compound, symmetry, system, method, remark, energy measured from that of the P-1 ordering with an unlike-pair fraction of 67% [meV/atom]
Ti3Au3Zn3Al2Ga, P-1, P-1 order with 44% unlike pairs, BEEF-vdW, doubtful: it includes the strain energy of another functional's geometry, -1.143
Mg3Sn3TaZn3Zr2, P-1, P-1 atomic arrangement with 56% mixed pairs, PET-OMAD-S (machine-learned potential), -, -1.685